gas-phase reaction Mo(C2H4)(CO)5 → Mo(C2H4)(CO)4 + CO by PBE0-D3(BJ) (remark: this method missed its lab check) => bond dissociation enthalpy (BDE) at 298 K 147.6 kJ mol⁻¹, ΔS(298 K, 1 bar) for the reaction 159 J/(mol K)